## SrCaAg3In (Cm)
DFT-HSE06 results
calculated VBM–CBM gap: 0.00 eV